{"compound": "Pd₂Si", "space_group": "P31m", "system": "substitutional Sb impurity at the Pd site (4-fold site), 1/18 substitution", "method": "r²SCAN-L", "DOS near EF (about ±0.4 eV) [states/eV per atom]": 0.285}
{"compound": "NiSe", "space_group": "P3̄m1", "method": "r²SCAN", "DOS near EF (about ±0.4 eV) [states/eV per atom]": 0.824}